Compound & Symmetry & Functional & Remark & c lattice constant [angstrom] \\
\hline
hexagonal Mo3NbTe8 & P-6m2, #187 & rev-vdW-DF2 & doubtful & 27.92 \\